## near-interface C_Si centre for SiO2 on the polar faces of 4H-SiC, interface model 3, amorphous SiO2 on 4H-SiC(0001) (Si face), interface no. 1, 4.1 Å from the interface into the SiO2, site with 4 O nearest neighbours
HISS results
remark: one site in one model; shallow levels aren't counted; includes a wider rearrangement of the stack
stable charge across the gap of 4H-SiC: 0.00 e